Simulation summary

LAK on r2SCAN geometries predicts that an O atom (bonded to 3 In; 3.45 Å from the defect) at an O vacancy (charge 0; the missing O was bonded to 3 In and 1 Zn; nearest metals Zn at 1.6 Å, In at 1.6 Å, In at 2.3 Å, In at 2.5 Å and Ga at 3.6 Å) in amorphous InGaZnO$_{4}$ (a-InGaZnO$_{4}$) (remark: such values missed their lab check; a learned potential made the glass) has a quadrupole coupling C_Q of ¹⁷O of 4.47 MHz.
HSE06 on r2SCAN geometries gives an O atom (bonded to 1 In, 1 Ga and 1 Zn; 2.93 Å from the defect) at interstitial H (charge -1; as H on metal; nearest metals Zn at 1.6 Å, Zn at 1.7 Å, In at 2.6 Å, Ga at 2.9 Å and Zn at 3.2 Å) in amorphous oxide with a metal composition of In:Ga:Zn = 2:1:1 (remark: such values missed their lab check; a learned potential made the glass; usually not the lowest form at this charge; includes a lasting rearrangement of the glass) a quadrupole coupling C_Q of ¹⁷O of -2.39 MHz.
LAK on r2SCAN geometries predicts that an O atom (bonded to 1 Ga and 3 Zn; 2.79 Å from the defect) at interstitial H (charge -1; as H on metal; nearest metals Zn at 1.6 Å, Zn at 1.8 Å, Ga at 2.8 Å, Ga at 2.9 Å and Ga at 3.1 Å) in amorphous GaZnO_x (Ga/Zn = 1/2) (remark: such values missed their lab check; a learned potential made the glass; usually not the lowest form at this charge) has a quadrupole coupling C_Q of ¹⁷O of 2.14 MHz.
r2SCAN with semicore states gives an O atom (bonded to 3 Ga at 1.88 to 2.11 Å) in amorphous Ga$_{2}$O$_{3}$ (a-Ga$_{2}$O$_{3}$) (quenched, defect-free, sample ID 3) (remark: such values missed their lab check; a learned potential made the glass) a quadrupole coupling C_Q of ¹⁷O of 3.09 MHz.
r2SCAN with semicore states predicts that an O atom (bonded to 3 Ga at 1.85 to 1.93 Å) in amorphous GaZnO_x (Ga/Zn = 2/1) (quenched, defect-free, sample ID 2) (remark: such values missed their lab check; a learned potential made the glass) has a quadrupole coupling C_Q of ¹⁷O of 6.32 MHz.
LAK on r2SCAN geometries gives an O atom (bonded to 4 In; 2.85 Å from the defect) at an O vacancy holding one H (charge -1; as H on metal; the missing O was bonded to 3 In and 1 Ga; nearest metals In at 2.0 Å, Ga at 2.1 Å, In at 2.5 Å, In at 3.3 Å and In at 3.6 Å) in amorphous In-Ga oxide (In:Ga = 3:1) (remark: such values missed their lab check; a learned potential made the glass; it may ionize in a larger cell; metals trap two of the electrons, and in HSE06 such forms are almost never as stable as charge +1; includes a lasting rearrangement of the glass) a quadrupole coupling C_Q of ¹⁷O of -1.95 MHz.
HSE06 on r2SCAN geometries gives an O atom (bonded to 2 In and 3 Zn; 3.37 Å from the defect) at an O vacancy holding two H (charge +2; as one H on metal and a hydroxyl; the missing O was bonded to 2 In and 1 Zn; nearest metals Zn at 1.9 Å, In at 2.0 Å, In at 2.3 Å, In at 3.2 Å and In at 3.4 Å) in amorphous InZnO_x (In/Zn = 1/1) (remark: such values missed their lab check; a learned potential made the glass) a quadrupole coupling C_Q of ¹⁷O of 1.30 MHz.
HSE06 on r2SCAN geometries predicts that an O atom (bonded to 4 In at 2.10 to 2.35 Å) in amorphous oxide with a metal composition of In:Ga:Zn = 5:1:6 (quenched, defect-free, sample ID 4) (remark: such values missed their lab check; a learned potential made the glass) has a quadrupole coupling C_Q of ¹⁷O of 3.48 MHz.